First-principles data

DFT (r2SCAN) gives SrPtGe [Pnma] a magnetic moment of 0.00 μB per atom.
r2SCAN+rVV10 gives stannite-type Cu2ZnGeTe4 (111) a surface energy σ of 0.55 J/m^2.
DFT (r2SCAN) predicts that Zr4AuIn3 [P4/mmm] has a bulk modulus K of 110 GPa.
hybrid DFT (HSE06) gives Cd4BeTe5 [I-4] a magnetic moment of 0.00 μB per atom.
phonons at Γ and the response to a field (r2SCAN+rVV10) predicts that Al2BiP [I-42d] has an AMSET input static dielectric constant ε_0 of 12.7 and an effective phonon energy for polar optical scattering of 46 meV.
DFT (r2SCAN) predicts that PtSi2 [Pnnm] has a median-to-maximum ratio of the plasma frequencies along the three principal axes of 0.69, a flat-surface solar absorptance of 55 %, a T_vis (daylight, 10 nm thick film) of 34 %, a −ε_1/ε_2 at 633 nm of 0.00, a R at 633 nm of 36 % and a reflectance difference between polarizations at 633 nm of 7 points.
DFT (r2SCAN) gives Cu5ZnP [P4/mmm] an rms Fermi velocity of 8.03 10⁵ m/s, an a-axis plasma energy ħω_p of 6.50 eV, a ħω_p,b of 6.50 eV and an ω_p,c of 6.72 eV.
hybrid DFT (HSE06) gives RbAs [P212121] a magnetic moment of 0.00 μB per atom.
r2SCAN+rVV10 gives the (310) surface of La3GaO [Pm-3m] a surface energy σ of 1.13 J/m^2.
r2SCAN+rVV10 predicts that Ruddlesden-Popper barium orthostannate has a largest longitudinal-mode acousto-optic figure of merit of 0.78 10⁻¹⁵ s³/kg, a largest Brillouin scattering figure of merit n⁷p²/ρv of 8.6 10⁻⁹ m² s/kg, a dn_avg/dP of 0.11 10⁻³ per GPa and a highest photoelastic stress coefficient of 3.20 per TPa.
r2SCAN+rVV10 gives Na2Bi4O7 (001) [P-1] an ionisation energy of 4.31 eV.
a calculation of effective masses (r2SCAN on HSE06's structure, without spin-orbit coupling) gives Ba7Mo4O19 [C2/m] an energy separation between the CBM and the opposite-spin conduction band edge of 0.00 eV, an energy of the next band above the CBM at the same k-point, relative to the CBM of 0.08 eV, a minimum splitting between the top two valence bands near the VBM of 0.00 eV, a lowest hole effective mass in any crystal direction of 4.96 m0, a largest principal effective mass of holes of 35.6 m0 and an energy separation between the VBM and the opposite-spin valence band edge of 0.00 eV.
hybrid DFT (HSE06) gives ordered Mg0.5Cd0.5SiAs2 [I-4] a HSE06 BTE lattice thermal conductivity κ_L in the best-conducting direction at 300 K of 10.89 W/m·K.
DFT (r2SCAN) gives Sc2SiSe [I41/amd] a density of 3.98 g cm⁻³, an energy above the convex hull of competing phases of 52 meV per atom, a cohesive energy per atom of 5.13 eV per atom and an electronic DOS g(E_F) of 0.15 per eV per atom.
r2SCAN+rVV10 predicts that Ba2Cu2ThTe5 [C2/m] has a modulus of elasticity in shear of 22 GPa and a Young's modulus of 57 GPa.
DFT (r2SCAN) gives the (100) surface of Zr2Se [Pnnm] a surface energy σ of 1.17 J/m^2.
full matrix elements in PBEsol, on HSE06's bands predicts that AgMg2AlTe4 [I-42m] has a μ_e from full e–ph matrix elements of 630 cm²/(V s).
r2SCAN+DMFT at 600 K gives CuPtO2 [Pmmm] (double counting: following, bands: r2scan, kelvin: 600) a relative resistivity variation (assumed scattering rate 1/τ → 0.1/τ) of 90 %.
DFT (r2SCAN) gives Er3Pt (021) [Pnma] a work function Φ of 3.29 eV.
a learned potential, in random cells that it relaxed and DFT didn't predicts that TiNbC2 [R-3m] (pair: Nb Ti) has an E_ord (MLIP energies, cells relaxed with the MLIP and not DFT) of 1 meV per atom.
DFT (r2SCAN) predicts that CaFe2O4 [Cmcm] has a mean atomic volume of 10.6 Å^3/atom.
DFT (r2SCAN) gives AgCuInGaTe4 [I-4] a mean atomic volume of 30.5 Å^3/atom.
DFT (r2SCAN) predicts that monoclinic copper germanium sulfide [Cc] has a phonon thermal conductivity κ_ph in the direction where it is highest, from the Boltzmann equation with r2SCAN at 300 K of 6.39 W/m·K.
DFT (r2SCAN) gives Ca2P6O17 [P21] a modulus of elasticity in shear of 28 GPa and a Young's modulus of 70 GPa.